* Sr4As3 (I-43d): PET-OMat-S (machine-learned potential) lowest q = 0 optical phonon frequency ν_opt (minus sign if imaginary) 57.17 1/cm